Computed values

crystal; method; resistivity at 300 K [μΩ cm]
C15 Ni2Sc; DFT-r2SCAN; 27